Calculated properties

Within PBEsol, Ga substituting for Ge (site 1 of 3) in Ge5Si7 (space group P2) (1 in 10) is found to have a ΔE_sub of 0.42 eV. Within rVV10, Bi at the Mg position in MgV₂O₄ (space group I4₁/amd, tetragonal) (site fraction 1/4) (remark: not the ground state; doubtful: it includes the strain energy of another functional's geometry) is found to have a ΔE_sub of 5.46 eV.